ZnAgIn2 in P4mm by PBEsol → ρ × λ parallel to the c axis 10.56 10⁻¹⁶ Ω m²
Lu2CaSbN in P4/mmm, with the lattice vectors of CaLa2SbN by r2SCAN → ρ × λ parallel to the c axis 9.555 10⁻¹⁶ Ω m²
AgCuZr in P4/nmm, with the lattice vectors of ZrPdAg by r2SCAN → ρ × λ parallel to the c axis 15.95 10⁻¹⁶ Ω m²
MgSn in P-6m2, on the lattice of InSn by r2SCAN → ρ × λ parallel to the c axis 7.314 10⁻¹⁶ Ω m²
Pd3Sc2Y in P4/mmm by r2SCAN → ρ × λ parallel to the c axis 9.447 10⁻¹⁶ Ω m²
cubic Laves phase Co2Zr, +0.8% [001] uniaxial strain by PBEsol → ρ × λ parallel to the c axis 8.241 10⁻¹⁶ Ω m², strain energy Es 0.587 meV/atom, uniaxial stress (tension positive) 1.731 GPa
Zr3C2 in R-3m by r2SCAN → ρ × λ parallel to the c axis 35.28 10⁻¹⁶ Ω m²
Sn2IrRhBa in I-4m2 by r2SCAN → ρ × λ parallel to the c axis 21.70 10⁻¹⁶ Ω m²
AlAgMg2Ba in I4mm by r2SCAN → ρ × λ parallel to the c axis 18.00 10⁻¹⁶ Ω m²
SnInCu in P42/mmc by PBEsol → ρ × λ parallel to the c axis 10.62 10⁻¹⁶ Ω m²
BaMgCuAs2 in I-4m2 by r2SCAN → ρ × λ parallel to the c axis 22.96 10⁻¹⁶ Ω m²
Rh3BaGe2 in P6/mmm by PBEsol → ρ × λ parallel to the c axis 9.164 10⁻¹⁶ Ω m², isotropic Poisson ratio (VRH) 0.281, polycrystalline longitudinal elastic wave velocity vl 5.101 km/s, transverse sound velocity vt of the polycrystalline aggregate 2.817 km/s, elastic Debye temperature θD 357.6 K
IrMgP in P-6m2 by r2SCAN → ρ × λ parallel to the c axis 15.91 10⁻¹⁶ Ω m²
AgPt in P4/mmm, 1 + 1 superlattice by PBEsol → ρ × λ parallel to the c axis 14.86 10⁻¹⁶ Ω m²
GaPd2Y3 in P4/mmm by r2SCAN → ρ × λ parallel to the c axis 18.19 10⁻¹⁶ Ω m²
TiAuZn4 in P6/mmm, on the lattice of ZrAuZn4 by PBEsol → ρ × λ parallel to the c axis 9.104 10⁻¹⁶ Ω m²
NiTiSi in P4/nmm by r2SCAN → ρ × λ parallel to the c axis 20.91 10⁻¹⁶ Ω m²
LiRu3Si2 in P4/mmm, with the lattice vectors of Ru3ZnSi2 by PBEsol → ρ × λ parallel to the c axis 15.29 10⁻¹⁶ Ω m²
Cu5Al in P-62m by PBEsol → ρ × λ parallel to the c axis 6.821 10⁻¹⁶ Ω m²
SnPtSr in P4/nmm by PBEsol → ρ × λ parallel to the c axis 39.58 10⁻¹⁶ Ω m²
SnAgAuPd2 in P3m1 by r2SCAN → ρ × λ parallel to the c axis 14.48 10⁻¹⁶ Ω m²
LaPt3Al2 in P6/mmm by r2SCAN → ρ × λ parallel to the c axis 6.657 10⁻¹⁶ Ω m²
SnAuMg2 in P4/mmm by r2SCAN → ρ × λ parallel to the c axis 10.75 10⁻¹⁶ Ω m²
NiGe in P6/mmm by r2SCAN → ρ × λ parallel to the c axis 6.895 10⁻¹⁶ Ω m², energy per atom referenced to the Pnma structure 96.06 meV/atom
TiVB4 in P6/mmm, 1 + 1 superlattice by r2SCAN → ρ × λ parallel to the c axis 10.41 10⁻¹⁶ Ω m²
SrCa2LiN in P4/mmm by r2SCAN → ρ × λ parallel to the c axis 15.86 10⁻¹⁶ Ω m²
PdPt5 in P4/mmm by PBEsol → ρ × λ parallel to the c axis 4.871 10⁻¹⁶ Ω m²
CuZrBa in P4/nmm by PBEsol → ρ × λ parallel to the c axis 23.99 10⁻¹⁶ Ω m², isotropic Poisson ratio (VRH) 0.306, polycrystalline longitudinal elastic wave velocity vl 3.199 km/s, transverse sound velocity vt of the polycrystalline aggregate 1.690 km/s, elastic Debye temperature θD 189.3 K
Al3Ni2Pt in P4/mmm by r2SCAN → ρ × λ parallel to the c axis 10.06 10⁻¹⁶ Ω m²
Mo4HfTa in P-3m1 by r2SCAN → ρ × λ parallel to the c axis 7.856 10⁻¹⁶ Ω m²
Ga2ZnBaGe in I-4m2 by r2SCAN+rVV10 → ρ × λ parallel to the c axis 39.33 10⁻¹⁶ Ω m²
Zn2Pd2Sc in P-3m1 by r2SCAN → ρ × λ parallel to the c axis 10.19 10⁻¹⁶ Ω m²